## Cr3Si-type triniobium aluminide, W substituting for Al, 1 out of 8
PBEsol results
density of states within about 0.4 eV of the Fermi level: 1.129 states/eV per atom

## Ni7Cu5 (space group Pmm2)
r2SCAN+rVV10 results
density of states within about 0.4 eV of the Fermi level: 0.882 states/eV per atom
spin polarisation near the Fermi level: -62.25 %
largest spin moment on one atom: 0.691 μB

## EuRu2As2, film with its surfaces parallel to the (101) planes, thickness of about 8 Å, with substitution of the outermost As by P
PBEsol results
density of states within about 0.2 eV of the Fermi level: 1.286 states/eV per atom
spin polarisation near the Fermi level: 32.50 %
largest spin moment on one atom: 6.761 μB

## 2H-TaSe2 (space group P63/mmc)
vdW-DF3-opt2 results
density of states within about 0.4 eV of the Fermi level: 0.666 states/eV per atom

## LiSr2AgO4 (space group P4/mmm), neutral Ag vacancy, 32-atom cell
LDA results
net spin moment of the cell: 3 μB
largest spin moment on one atom: 0.525 μB

## V3Ga2, (100) film, about 10 Å thick
HSE06 results
work function: 4.4 eV

## orthorhombic gallium sesquiselenide (space group Imm2)
AK13 results
calculated widest gap near the Fermi level: 1.770 eV
calculated gap between filled and empty levels: 1.770 eV
experiment: Ga2Se3 (phase not stated): band gap = 2.0 eV

## Ti3Sb(101) slab (space group I4/mcm), d_slab = 11.6 Å
PET-OMAD-S (machine-learned potential) results
surface energy: 1.6 J/m2

## Ag3AsSe4(100) slab (space group Pmn21), d_slab = 4.0 Å
PET-OMat-S (machine-learned potential) results
surface energy: 0.3 J/m2

## MgHg3Se2Te2 (space group Cmm2)
HSE06 results
calculated widest gap near the Fermi level: 0.638 eV
calculated gap between filled and empty levels: 0.638 eV

## NbCo7 (space group Fm-3m), Ti substituting for Nb, 1 out of 4
LDA results
density of states within about 0.4 eV of the Fermi level: 1.417 states/eV per atom
spin polarisation near the Fermi level: -31.02 %
net spin moment of the cell: 31.64 μB
largest spin moment on one atom: 1.509 μB

## Sc6C2Bi3(101) slab (space group I4/mmm), d_slab = 13.0 Å
PET-OMat-S (machine-learned potential) results
surface energy: 0.8 J/m2